Computed values

At the PBEsol level, KAuCl2 in C2/m, #12 shows a cell volume per atom of 37.6 Å3/atom.

At the rVV10 level, H4SnP2F2 in C2/m, #12 ((001) in-plane biaxial strain of -2%) shows a wavenumber of the lowest-lying optical phonon at the Brillouin zone centre (negative if imaginary) of 40.31 1/cm.

According to rVV10, Ge2Sb2Se5 in R3m has a K0 of 36 GPa.

At the rVV10 level, Ga3Al3TeSe2S3 in P31m, #157 ((0001) in-plane biaxial strain of -2%) shows an E(ε) − E(0) of 6.934 meV atom⁻¹ and a mean in-plane stress σ∥ (positive = tensile) of -2.288 GPa.

At the r2SCAN level, SrMgCu2As2 in P-3m1, #164 shows an elastic tensor component C44 of 29.24 GPa, a Poisson's ratio νH in the Hill approximation of 0.276, a longitudinal wave speed cL in a polycrystal of 4.630 km/s, a transverse sound velocity vt of the polycrystalline aggregate of 2.574 km/s and a Debye temperature from elastic constants of 319.3 K.

According to HISS, LaCu2Ga3 in P6/mmm, #191 ((10-10) in-plane biaxial strain of -0.8%) has a calculated Eg of 0.00 eV.

At the HSE03 level, Rb3AuI2 in Immm, #71 shows a transverse sound velocity vt of the polycrystalline aggregate of 1.123 km/s and a Debye temperature from elastic constants of 101.2 K.

According to r²SCAN+D3(BJ)-ATM, Rb2TlInO4 in P2/m, #10 ((010) in-plane biaxial strain of -1%) has a wavenumber of the lowest-lying optical phonon at the Brillouin zone centre (negative if imaginary) of 77.93 1/cm, a mean electronic dielectric constant ε∞ of 4.195 and a long-wavelength refractive index n∞ averaged over polarisation directions of 2.048.